[r2SCAN meta-GGA] amorphous form of InGaZnO4, Zn atom (bonded to 5 O; 2.98 Å from the defect) at an O vacancy holding two H (charge +2; as one H on metal and a hydroxyl; the missing O was bonded to 3 In and 1 Ga; nearest metals In at 2.1 Å, In at 2.2 Å, Ga at 2.3 Å, In at 2.4 Å and Ga at 3.4 Å) (remark: such values missed their lab check; a learned potential made the glass): quadrupole coupling C_Q of ⁶⁷Zn = -12.1 MHz, field-gradient asymmetry η = 0.77